First-principles data

Calculations on the gas-phase ion-pair formation e⁻ + SiH2(AsH3) → SiH(AsH3)⁺ + H⁻ + e⁻ with B2GP-PLYP-D3(BJ)//ωB97X-D3(BJ) (remark: not checked against measurements) yield an E$_{th}$ (thermochemical, 0 K) of 9.42 eV. With scalar-relativistic Hartree-Fock, we obtain for a free pair of neutral hydrogen and rhenium atoms (most stable electronic state found, E = 0 for the dissociated atoms) (remark: not checked against measurements; lacks spin-orbit coupling, which matters here) an E$_{int}$ at R = 1 Å of 9.222 eV, an E$_{int}$ at R = 1.1 Å of 5.126 eV, an E$_{int}$ at R = 1.2 Å of 2.536 eV, an E$_{int}$ at R = 1.3 Å of 0.925 eV and an E$_{int}$ at R = 1.4 Å of -0.042 eV.